Simulation summary

compound	case	theory	remark	log10 of the rate constant of the reverse reaction in s⁻¹ at 250 °C	log10 γ (γ = reaction probability per collision) at 250 °C
W(110) (clean surface)	reaction Hf(NO3)4 → HfN4O12* (with its ring open) at a full inhibitor layer of aniline (bound by aniline → C6H6N* + ½ H2; 2.7 per nm²), 1.48 nm² surface unit cell, gas-phase pressure of 10 Pa	transition-state theory on optB88-vdW//r²SCAN+rVV10	not checked against measurements; from a constrained structure, not a true saddle; the inhibitors move aside, over an unknown barrier; with estimated vibrations	-8.7	0.0